| compound | symmetry | method | formation energy [eV per atom] |
|---|---|---|---|
| Ba3As2 | Cmcm | r²SCAN+rVV10 | -0.96 |
| rhombohedral LuAP (LuAlO3) | R3c, rhombohedral | DFT-r2SCAN | -3.56 |
| LiNb3O3 | Pm-3m | DFT-r2SCAN | -1.93 |
| PaIr3B2 | P6/mmm | DFT-PBEsol | -0.65 |